{"formula": "bixbyite-type In2O3(110)–CuZn(110) interface", "xc": "r²SCAN+rVV10", "spacing [Å]": 2.05}
{"formula": "PbF2(111)–Pd(111) interface", "xc": "r²SCAN+rVV10", "spacing [Å]": 2.29}
{"formula": "AlN(11−20)–W(110) interface", "xc": "r²SCAN+rVV10", "spacing [Å]": 2.03}
{"formula": "Y2Si2O7(110)–Ni(111) interface", "xc": "r²SCAN+rVV10", "spacing [Å]": 2.07}
{"formula": "NiGe(011)–Ir(001) interface", "xc": "r²SCAN+rVV10", "spacing [Å]": 1.72}
{"formula": "Sr-terminated SrZrO3(010)–Ir(111) interface", "xc": "r²SCAN+rVV10", "spacing [Å]": 2.32}
{"formula": "Ta2O5(100)–TiN(001) interface", "xc": "r²SCAN+rVV10", "spacing [Å]": 2.07}
{"formula": "MgO(110)–V(110) interface", "xc": "r²SCAN+rVV10", "spacing [Å]": 2.24}
{"formula": "Ti-terminated PbTiO3(100)–Al(111) interface", "xc": "r²SCAN+rVV10", "spacing [Å]": 2.06}
{"formula": "LaScO3(001)–Nb(110) interface", "xc": "r²SCAN+rVV10", "spacing [Å]": 1.85}
{"formula": "ZnO(11−20)–Pt(111) interface", "xc": "r²SCAN+rVV10", "spacing [Å]": 2.04}
{"formula": "NaTaO3(001)–Pd(001) interface", "xc": "r²SCAN+rVV10", "spacing [Å]": 1.93}
{"formula": "Cr(110) on BaWO4(101) (scheelite structure)", "xc": "r²SCAN+rVV10", "spacing [Å]": 1.44}
{"formula": "Ta2O5(100)–In(101) interface", "xc": "r²SCAN+rVV10", "spacing [Å]": 2.45}
{"formula": "Hf-terminated SrHfO3(010)–Au(111) interface", "xc": "r²SCAN+rVV10", "spacing [Å]": 2.39}
{"formula": "CaTiO3(001)–Na(110) interface", "xc": "r²SCAN+rVV10", "spacing [Å]": 1.51}
{"formula": "Zr-terminated CaZrO3(010)–Ag(001) interface", "xc": "r²SCAN+rVV10", "spacing [Å]": 2.21}
{"formula": "YB-terminated YB2(11−21)–Tl(0001) interface", "xc": "r²SCAN+rVV10", "spacing [Å]": 2.10}
{"formula": "Si2N2O(110)–Cu(111) interface", "xc": "r²SCAN+rVV10", "spacing [Å]": 1.82}
{"formula": "Cr(110) on Sn-ended CaSnO3(010) (orthorhombic perovskite structure)", "xc": "r²SCAN+rVV10", "remark": "the interface didn't stay intact", "spacing [Å]": 1.26}
{"formula": "PbF2(110)–Mo(110) interface", "xc": "r²SCAN+rVV10", "spacing [Å]": 2.19}
{"formula": "tetragonal zirconia-type HfO2(101)–Cu(111) interface", "xc": "r²SCAN+rVV10", "spacing [Å]": 2.00}
{"formula": "ReB2(10−10)–Ti(0001) interface", "xc": "r²SCAN+rVV10", "spacing [Å]": 1.68}
{"formula": "BaF2(110)–RuAl(110) interface", "xc": "r²SCAN+rVV10", "spacing [Å]": 2.41}